DFT results

O dangling bond (backed by one Si) with F in place of the O near the interface of amorphous SiO$_{2}$ on monolayer MoS$_{2}$, d$_{int}$ = 3.4 Å (in a-SiO$_{2}$, from interface #2)
functional: HISS
remark: one site in one model; shallow levels aren't counted
stable charge across the gap of monolayer MoS2: 0.00 e

O vacancy with 2 F atoms added near the interface between amorphous Al$_{2}$O$_{3}$ and monolayer MoS$_{2}$, d$_{int}$ = 1.5 Å (in a-Al$_{2}$O$_{3}$, from interface #1)
functional: HSE06+D3(BJ)
remark: one site in one model; shallow levels aren't counted
stable charge across the gap of monolayer MoS2: 0.00 e